First-principles data

- gas-phase dissociative electron attachment e⁻ + BMe(OMe)2 → B(OMe)2 + CH3⁻: CCSD(T)//ωB97X-D3(BJ) (remark: not checked against measurements) minimum energy thermochemically required for the reaction at 0 K 4.45 eV
- electron-induced heterolytic cleavage CFBr2 → CFBr⁺ + Br⁻ in the gas phase: ωB97M-V//ωB97X-D3(BJ) (remark: not checked against measurements) minimum energy thermochemically required for the reaction at 0 K 8.41 eV
- gas-phase electron-impact dissociative ionization NClBr2 + e⁻ → Br⁺ + NClBr + 2e⁻: ωB97M-V//ωB97X-D3(BJ) (remark: not checked against measurements) minimum energy thermochemically required for the reaction at 0 K 12.74 eV
- the gas-phase dissociative electron attachment e⁻ + MnOBr2 → MnOBr + Br⁻: ωB97M-V//ωB97X-D3(BJ) (remark: not checked against measurements; spin-contaminated) minimum energy thermochemically required for the reaction at 0 K -1.21 eV
- gas-phase dissociative ionization e⁻ + W(SiMe3)F5 → WF5 + SiMe3⁺ + 2 e⁻: PBE0-D3(BJ)//ωB97X-D3(BJ) (remark: not checked against measurements) minimum energy thermochemically required for the reaction at 0 K 8.13 eV
- gas-phase dissociative ionization e⁻ + InMe2(PH3) → InMe2 + PH3⁺ + 2 e⁻: r2SCAN-D4//ωB97X-D3(BJ) (remark: not checked against measurements) minimum energy thermochemically required for the reaction at 0 K 9.95 eV
- electron-induced heterolytic cleavage IrO2Cl → IrOCl⁺ + O⁻ in the gas phase: PBE0-D3(BJ)//ωB97X-D3(BJ) (remark: not checked against measurements) minimum energy thermochemically required for the reaction at 0 K 13.37 eV
- gas-phase dissociative ionization e⁻ + ZnH(OtBu) → ZnH + OtBu⁺ (rearranged) + 2 e⁻: B2GP-PLYP-D3(BJ)//ωB97X-D3(BJ) (remark: not checked against measurements) minimum energy thermochemically required for the reaction at 0 K 9.72 eV